First-principles data

revPBE predicts that the (10-10) face of ZrN (P6<sub>3</sub>/mmc, #194) (5.5 Å film) has a density of states within about 0.2 eV of the Fermi level of 0.222 states/eV per atom.
PBEsol gives neutral Bi on the Sb site in a sheet of Bi<sub>4</sub>Sb<sub>2</sub>Te<sub>9</sub> (30-atom cell) an electron affinity of 4.38 eV.
LDA predicts that Mg<sub>2</sub>GeO<sub>4</sub> (I-42d, #122) has an electron effective mass of 0.36 m_e.
PBE gives As incorporated on the P sublattice in antifluorite Ir<sub>2</sub>P (1 in 8) a density of states within about 0.4 eV of the Fermi level of 0.356 states/eV per atom.
r²SCAN gives ordered Sn<sub>0.5</sub>Ge<sub>0.5</sub>Sb<sub>2</sub>Te<sub>4</sub> (P2/m, #10) a density of 6.557 g/cm³, a mean distance to the nearest neighbour of 2.949 Å, a lattice constant c of 13.41 Å, a β of the conventional cell of 101.3 °, a mean distance from Ge to its 6 nearest neighbours of 2.990 Å and a mean distance from Sn to its 6 nearest neighbours of 3.064 Å.
PBEsol gives the (100) face of NbCrN (P4/nmm, #129) (7.5 Å film) (remark: doubtful) a magnetic moment of 0.20 μB/atom.
PBE predicts that BaSrF4 (P4/mmm) has a theoretical band gap of 6.68 eV.
r²SCAN predicts that the (100) face of TlInBi<sub>2</sub> (Pmma, #51) (4.8 Å film) (remark: doubtful) has a density of states within about 0.2 eV of the Fermi level of 0.343 states/eV per atom.
PBEsol gives Cu incorporated on the Be sublattice in CsCl-type BeCo (1 in 16) a substitution energy of 1.87 eV.
RPBE gives CoTa<sub>3</sub>S<sub>6</sub> (P6<sub>3</sub>22, #182) (remark: doubtful: it includes the strain energy of another functional's geometry) a formation energy of -0.85 eV/atom.
vdW-DF-cx predicts that BaNiS<sub>2</sub> (P4/nmm, #129) (remark: doubtful: it includes the strain energy of another functional's geometry) has a formation energy of -1.40 eV/atom.
LDA predicts that the (010) surface of ZrTaN2 (C2/m) (6.1 Å film) has a work function of 3.53 eV.